Computed values

Au3Cu (Pm-3m) / r2SCAN / lowest zone-center optical phonon frequency (negative if imaginary) 80.43 cm⁻¹
YSc2F9 (Cmmm) / PBEsol (remark: doubtful) / conduction-band effective mass 2.30 m0
ZrVTi2Si4 (Pmm2, no. 25) / r2SCAN / electronic density of states near the Fermi level (within about 0.2 eV) 0.496 states/eV per atom
ordered AgInSe1.75S0.25 (R3m, no. 160) / SevenNet-l3i5 (machine-learned potential) (remark: without LO-TO splitting) / maximum zone-center phonon frequency (no LO-TO splitting) 195 cm⁻¹